Simulation summary

According to B3LYP-D4/C-PCM with no outer waters, aqueous [La(C3H2O4)(H2O)8]⁺ (capped square antiprismatic, singlet, ligand bound by 1 carboxyl O; ligand, in any protonation state: malonate) has a highest harmonic wavenumber of 3846 cm-1.